DFT results

We ran r2SCAN+rVV10 on the (10-11) surface plane of AlHf2N MAX phase [P6_3/mmc, No. 194] and found that its surface formation energy is 2.11 J m⁻².
We ran r2SCAN on NaZr6Ni3As7 [P-6m2] and found that its rigidity modulus is 48 GPa and its Young's modulus (Y) is 124 GPa.